DFT results

Al(CH3CH(CH2)CH3)(acac) adsorbed on Al/Cu-terminated η2-CuAl(001) (axes b < c < a), acac: acetylacetonate | rev-vdW-DF2 | smallest bond length between Al of the adsorbate and Cu of the surface: 2.40 angstrom | shortest Al_ads–Al_surf distance: 2.86 angstrom | smallest bond length between O of the adsorbate and Al of the surface: 1.88 angstrom | smallest bond length between C of the adsorbate and Al of the surface: 2.11 angstrom | aluminum–carbon bond length in the adsorbate: 1.98 angstrom | longest C–C bond in the adsorbed species: 1.54 angstrom
Al(N(CH3)2)I2 adsorbed on Al/Cu-terminated θ-CuAl2(101) | rev-vdW-DF2 | smallest bond length between Al of the adsorbate and Cu of the surface: 2.38 angstrom | shortest Al_ads–Al_surf distance: 2.86 angstrom | smallest bond length between N of the adsorbate and Al of the surface: 1.98 angstrom | aluminum–nitrogen bond length in the adsorbate: 2.01 angstrom | carbon–nitrogen bond length in the adsorbate: 1.49 angstrom | longest aluminum-iodine bond length in the adsorbate: 2.60 angstrom